Calculated properties

When the gas-phase dissociative ionization e⁻ + Sb(OMe)2 → Sb(OMe)⁺ + OCH3 + 2 e⁻ is calculated with B2GP-PLYP-D3(BJ)//ωB97X-D3(BJ) (remark: not checked against measurements), the thermochemical threshold energy at 0 K is 10.51 eV. We ran PBE0-D3(BJ)//ωB97X-D3(BJ) on the gas-phase dissociative ionization e⁻ + GeMe2Br → GeMeBr⁺ + CH3 + 2 e⁻ (remark: not checked against measurements) and found that its thermochemical threshold energy at 0 K is 10.31 eV. When the gas-phase dissociative electron attachment e⁻ + SiHMeCl → SiHMe + Cl⁻ is calculated with CCSD(T)//ωB97X-D3(BJ) (remark: not checked against measurements), the thermochemical threshold energy at 0 K is 0.17 eV. When the gas-phase dissociative electron attachment e⁻ + CoCl2(NCMe) → CoCl2⁻ + MeCN (NCMe: acetonitrile) is calculated with PBE0-D3(BJ)//ωB97X-D3(BJ) (remark: not checked against measurements), the thermochemical threshold energy at 0 K is -1.51 eV. When the gas-phase dissociative ionization e⁻ + MoCl5(NHMe) → MoCl4(NHMe)⁺ + Cl + 2 e⁻ is calculated with B2GP-PLYP-D3(BJ)//ωB97X-D3(BJ) (remark: not checked against measurements), the thermochemical threshold energy at 0 K is 9.99 eV. We ran CCSD(T)//ωB97X-D3(BJ) on ion-pair production in the gas phase (e + OsOF → OsO⁺ + F⁻ + e) (remark: not checked against measurements; some of this molecule's thresholds have a large triples correction; a ground state's spin is unsure) and found that its thermochemical threshold energy at 0 K is 10.89 eV. We ran B2GP-PLYP-D3(BJ)//ωB97X-D3(BJ) on the gas-phase dissociative electron attachment e⁻ + InEt(hmds) → In(hmds)⁻ + C2H5 (hmds: bis(trimethylsilyl)amido) (remark: not checked against measurements) and found that its thermochemical threshold energy at 0 K is 0.13 eV. When the gas-phase dissociative ionization e⁻ + BCl3(NCMe) → BCl3 + MeCN⁺ + 2 e⁻ (NCMe: acetonitrile) is calculated with PBE0-D3(BJ)//ωB97X-D3(BJ) (remark: not checked against measurements), the thermochemical threshold energy at 0 K is 12.19 eV. When the gas-phase dissociative ionization e⁻ + BCl2(OtBu) → BCl2⁺ + OtBu + 2 e⁻ is calculated with B2GP-PLYP-D3(BJ)//ωB97X-D3(BJ) (remark: not checked against measurements), the thermochemical threshold energy at 0 K is 13.14 eV. When the gas-phase dissociative ionization e⁻ + CF3OCHF2 → CF3O⁺ (much stretched) + CHF2 + 2 e⁻ (parent molecule: difluoromethyl trifluoromethyl ether) is calculated with B2GP-PLYP-D3(BJ)//ωB97X-D3(BJ) (remark: this method's mean absolute error is over its lab check's limit; DFT may falsely share the charge between the ion's pieces), the thermochemical threshold energy at 0 K is 17.16 eV. We ran B2GP-PLYP-D3(BJ)//ωB97X-D3(BJ) on the gas-phase ion-pair formation e⁻ + SnH3(SiMe3) → SnH2(SiMe3)⁺ + H⁻ + e⁻ (remark: not checked against measurements) and found that its thermochemical threshold energy at 0 K is 9.11 eV. When the gas-phase ion-pair formation e⁻ + Co(CO)(NO)(NCMe) → Co(NO)(NCMe)⁻ + CO⁺ + e⁻ (NCMe: acetonitrile) is calculated with B2GP-PLYP-D3(BJ)//ωB97X-D3(BJ) (remark: not checked against measurements), the thermochemical threshold energy at 0 K is 14.51 eV. We ran B2GP-PLYP-D3(BJ)//ωB97X-D3(BJ) on the gas-phase dissociative electron attachment e⁻ + AlHMe2 → AlMe2 + H⁻ (remark: not checked against measurements) and found that its thermochemical threshold energy at 0 K is 3.03 eV. We ran r2SCAN-D4//ωB97X-D3(BJ) on the gas-phase dissociative electron attachment e⁻ + AlMe3(NCMe) → AlMe2(NCMe) + CH3⁻ (NCMe: acetonitrile) (remark: not checked against measurements) and found that its thermochemical threshold energy at 0 K is 2.92 eV. When the gas-phase dissociative electron attachment e⁻ + RuEt → Ru + C2H5⁻ is calculated with ωB97M-V//ωB97X-D3(BJ) (remark: not checked against measurements; a species has a lower, rearranged form; an atom's spin-orbit lowering may be too small), the thermochemical threshold energy at 0 K is 2.39 eV. We ran ωB97M-V//ωB97X-D3(BJ) on the gas-phase dissociative ionization e⁻ + HfCp2F → HfCp2⁺ + F + 2 e⁻ (remark: not checked against measurements) and found that its thermochemical threshold energy at 0 K is 12.11 eV. When the gas-phase ion-pair formation e⁻ + MoPhCl5 → MoPhCl4⁺ (rearranged) + Cl⁻ + e⁻ is calculated with PBE0-D3(BJ)//ωB97X-D3(BJ) (remark: not checked against measurements), the thermochemical threshold energy at 0 K is 5.28 eV. When the gas-phase dissociative ionization e⁻ + Si(OH)(OEt)2 → Si(OH)(OEt) + OEt⁺ (rearranged) + 2 e⁻ is calculated with PBE0-D3(BJ)//ωB97X-D3(BJ) (remark: not checked against measurements), the thermochemical threshold energy at 0 K is 9.17 eV. We ran B2GP-PLYP-D3(BJ)//ωB97X-D3(BJ) on the ionizing collision of an electron with a free C2HCl3 molecule producing CCl2CH + Cl⁺ + 2e (parent molecule: trichloroethylene) (remark: this method's mean absolute error is over its lab check's limit) and found that its thermochemical threshold energy at 0 K is 16.88 eV. When the gas-phase ion-pair formation e⁻ + SiMe3(OMe) → SiMe3⁺ + OCH3⁻ + e⁻ is calculated with PBE0-D3(BJ)//ωB97X-D3(BJ) (remark: not checked against measurements), the thermochemical threshold energy at 0 K is 9.60 eV. We ran r2SCAN-D4//ωB97X-D3(BJ) on the gas-phase dissociative electron attachment e⁻ + BMe(OH)2 → BMe(OH) + OH⁻ (remark: not checked against measurements) and found that its thermochemical threshold energy at 0 K is 4.45 eV. When the gas-phase dissociative electron attachment e⁻ + IrMeF → IrF + CH3⁻ is calculated with B2GP-PLYP-D3(BJ)//ωB97X-D3(BJ) (remark: not checked against measurements; includes a large, rough spin-orbit shift; a ground state's spin is unsure), the thermochemical threshold energy at 0 K is 2.91 eV. We ran PBE0-D3(BJ)//ωB97X-D3(BJ) on the gas-phase dissociative ionization e⁻ + Fe(CO)4(SMe2) → Fe(CO)3(SMe2) + CO⁺ + 2 e⁻ (remark: not checked against measurements; the double hybrid and the other functionals disagree; a ground state's spin is unsure) and found that its thermochemical threshold energy at 0 K is 15.32 eV. When the gas-phase ion-pair formation e⁻ + AlH3(NMe3) → AlH2(NMe3)⁺ + H⁻ + e⁻ is calculated with PBE0-D3(BJ)//ωB97X-D3(BJ) (remark: not checked against measurements), the thermochemical threshold energy at 0 K is 8.28 eV. When the ionizing collision of an electron with a free CH2FCF3 molecule producing CH2FCF2 + F⁺ + 2e (parent molecule: 1,1,1,2-tetrafluoroethane) is calculated with PBE0-D3(BJ)//ωB97X-D3(BJ), the thermochemical threshold energy at 0 K is 22.63 eV. We ran ωB97M-V//ωB97X-D3(BJ) on the gas-phase dissociative ionization e⁻ + VO(OiPr)2 → V(OiPr)2⁺ + O + 2 e⁻ (remark: not checked against measurements) and found that its thermochemical threshold energy at 0 K is 12.67 eV. We ran PBE0-D3(BJ)//ωB97X-D3(BJ) on the gas-phase dissociative ionization e⁻ + InCl(NEtMe) → In(NEtMe) + Cl⁺ + 2 e⁻ (remark: not checked against measurements) and found that its thermochemical threshold energy at 0 K is 15.50 eV. When the gas-phase dissociative electron attachment e⁻ + BrF2 → BrF + F⁻ is calculated with PBE0-D3(BJ)//ωB97X-D3(BJ) (remark: not checked against measurements), the thermochemical threshold energy at 0 K is -1.79 eV. We ran B2GP-PLYP-D3(BJ)//ωB97X-D3(BJ) on the gas-phase ion-pair formation e⁻ + CoH(CO)2 → Co(CO)2⁺ + H⁻ + e⁻ (remark: not checked against measurements) and found that its thermochemical threshold energy at 0 K is 8.48 eV. When the gas-phase dissociative ionization e⁻ + SiPhCl2 → SiPhCl⁺ + Cl + 2 e⁻ is calculated with B2GP-PLYP-D3(BJ)//ωB97X-D3(BJ) (remark: not checked against measurements), the thermochemical threshold energy at 0 K is 11.33 eV. When the gas-phase dissociative electron attachment e⁻ + SiCl2(PMe3) → SiCl(PMe3) + Cl⁻ is calculated with B2GP-PLYP-D3(BJ)//ωB97X-D3(BJ) (remark: not checked against measurements), the thermochemical threshold energy at 0 K is 0.68 eV. When the gas-phase dissociative ionization e⁻ + Al(iPr)Cl2 → AlCl2⁺ + iPr + 2 e⁻ is calculated with PBE0-D3(BJ)//ωB97X-D3(BJ) (remark: not checked against measurements), the thermochemical threshold energy at 0 K is 10.88 eV.